Calculated properties

According to PBE+D3(BJ), Sb_Se (next to 3 Mo) in trigonal MoVS2Se2 (P3m1) (sublattice concentration 1/8) has an average DOS within approximately ±0.4 eV of the Fermi level of 0.472 states/eV per atom, a DOS spin polarization near EF of -17.42 %, a cell spin magnetic moment of 2.897 μ_B and a max. atomic spin moment ms of 0.716 μ_B.
At the PBEsol level, N substituting for C (site 1 of 3) in ZrTa5C6 (P-3m1) (1 in 24) (remark: doubtful) shows a substitution energy E_sub of -1.64 eV.
According to vdW-DF-cx, a two-dimensional structure of 2H-tungsten(IV) telluride (2L) has a cleaving energy of 0.41 J m-2.
At the r2SCAN level, Pb_Sc (site 1 of 2) in monoclinic yttrium scandium aluminum nitride Y2Sc2AlN5 (Cm) (with 25% lead) shows a cell spin magnetic moment of 1 μ_B and a max. atomic spin moment ms of 0.176 μ_B.
At the MACE-MPA-0 (machine-learned potential) level, Vac_V[0] in hexagonal AlVN2H (P-6m2) ((0001) biaxial strain ε = +2% (indexed on the ordered crystal's axes), 35 atoms per cell, elemental reference states) shows an E_form of 4.26 eV.
At the PBE level, a (11-20)-oriented rhombohedral copper aluminium ditelluride surface (R-3m) (film thickness 4.0 Å) shows an electron affinity χ of 3.34 eV.
According to PBE, tetragonal barium titanium niobium oxide Ba2TiNbO6 (P4/mmm) has a lattice constant a of 4.080 Å and a c of 8.162 Å.
According to PBEsol, cubic BaZrO3 (Pm-3m) has a theoretical E_gap of 3.11 eV. When BaZrO3 (Pm-3m) is measured, the band gap is 5.3 eV (cubic perovskite).
At the PBE level, the (110) surface of Ni2GeSi (Pmm2) (9.0 Å film) (remark: doubtful: it includes the strain energy of another functional's geometry) shows a γ_surf of 0.79 J m-2.
According to PET-OMAD-S (machine-learned potential), trigonal Sn2GeSeTe2 (P3m1) has a mean atomic volume of 27.8 Å³ per atom.
At the HSE06@PBE level, a (11-20)-oriented ilmenite sodium metaantimonate surface (R-3) (film thickness 5.3 Å) shows a theoretical minimum direct band gap of 4.061 eV. Measurements on bulk NaSbO3 (ilmenite, R-3) find a band gap of 3.6 eV.
At the PBE level, the (101) surface of NiRu (P4/mmm) (17.0 Å film) shows an average DOS within approximately ±0.2 eV of the Fermi level of 1.481 states/eV per atom.
At the PBE level, the (11-20) surface of Sc4InGa (P-6m2) (9.9 Å film) shows an average DOS within approximately ±0.2 eV of the Fermi level of 1.264 states/eV per atom.
At the r2SCAN level, gamma-TiCu shows an average DOS within approximately ±0.2 eV of the Fermi level of 0.576 states/eV per atom and a Fermi-surface average of vF of 3.741 10⁵ m/s.
At the RPBE level, a (11-20)-oriented hexagonal tantalum monophosphide surface (P-6m2) (film thickness 13.1 Å) shows an average DOS within approximately ±0.2 eV of the Fermi level of 0.406 states/eV per atom.
According to PET-OMat-S (machine-learned potential), Vac_V[0] in sulvanite-type copper vanadium selenide (vs. pure elements, 32 atoms/cell) has an E_form of 4.55 eV.
According to r²SCAN+D3(BJ), wurtzite aluminium arsenide has a theoretical E_gap of 2.12 eV. In the lab, AlAs (F-43m) shows a band gap of 2.17 eV (300 K, indirect).
At the SevenNet-l3i5 (machine-learned potential) level, a (1 1 0)-oriented cubic Ta-Mn-Ir-Al compound TaMnIrAl surface (F-43m) (film thickness 8.5 Å) shows a γ_surf of 1.78 J m-2.
According to r2SCAN, a (1 0 0)-oriented monoclinic indium gallium telluride In4GaTe5 surface (C2/m) (film thickness 18.6 Å) has a workfunction of 4.42 eV.
At the HSE06@PBE level, a two-dimensional structure of rhombohedral BiSbSeTe2 (R3m) (1 monolayer) shows a theoretical E_gap of 1.13 eV.
According to HSE06@PBE, a (0 1 0)-oriented monoclinic cadmium zinc telluride CdZnTe2 surface (Cm) (film thickness 8.8 Å) has a theoretical E_gap of 2.29 eV.
According to r2SCAN, In4GaAs5 (Imm2) has a mean atomic volume of 27.3 Å³ per atom.
According to RPBE, B_C (next to 6 V) in cubic vanadium tungsten carbide V3WC4 (Pm-3m) (with 25% boron) has an average DOS within approximately ±0.4 eV of the Fermi level of 0.523 states/eV per atom.
At the HSE06@PBE level, the (110) surface of Rb3BrI2 (P4/mmm) (6.0 Å film) shows an electron affinity χ of 1.47 eV.